Simulation summary

SiF3CH3* → CH3* + SiF3* on the Ni/Si-terminated NiSi(010) surface (b < a < c) was studied in harmonic transition-state theory on RPBE//rev-vdW-DF2 (remark: only an estimate, as no saddle converged), where its log10 k_b (s⁻¹ per site, unit coverages) at 300 °C equals -3.6 and its base-10 logarithm of the reactive sticking coefficient at 300 °C equals -18.7.
Within r²SCAN+rVV10 on rev-vdW-DF2 geometries, an ordered monolayer of the sulfonic acid C4H10O3S (R-SO3H → RSO3* + ½ H2, R = butyl) on pristine Ir(111) (packing density 5.24 molecules/nm², 1 per supercell) (remark: not checked against measurements) is found to have a bare-surface work function Φ_0 of 5.64 eV.
A Ga atom (neighbours O at 1.86, 1.89, 1.92 and 2.04 Å; H at 1.82 Å; nearest metal Ga at 3.05 Å; 1.82 Å from the defect) at an O vacancy holding one H (charge -1; as H on metal; the missing O was bonded to 3 Ga; nearest metals Ga at 1.9 Å, Ga at 2.1 Å, Ga at 2.2 Å, Ga at 3.2 Å and Ga at 3.3 Å) in a-In-Ga-O (cation ratio In:Ga = 1:5) was studied in r²SCAN ΔSCF (remark: not checked against measurements; a learned potential made the glass; metals trap two of the electrons, and in HSE06 such forms are almost never as stable as charge +1; without the cell's charged background, about 0.2 eV higher per unit of positive charge), where its Ga 2p core-level shift (CLS) from the mean Ga binding energy in the pristine film equals -0.36 eV.
A Ga atom (with a share of the trapped electrons; neighbours O at 1.85, 1.93 and 1.96 Å; nearest metal Ga at 2.58 Å; 1.58 Å from the defect) at an O vacancy holding one H (charge -1; as H on metal; the missing O was bonded to 2 Ga and 1 Zn; nearest metals Ga at 1.4 Å, Ga at 1.6 Å, Zn at 1.7 Å, Zn at 3.2 Å and Zn at 3.3 Å) in a-Ga-Zn-O (cation ratio Ga:Zn = 1:5) was studied in HSE06 on r²SCAN geometries (remark: such values missed their lab check; a learned potential made the glass; it may ionize in a larger cell; metals trap two of the electrons, and in HSE06 such forms are almost never as stable as charge +1), where its quadrupole interaction constant C_Q of the ⁷¹Ga nucleus equals -29.7 MHz and its quadrupolar asymmetry equals 0.34.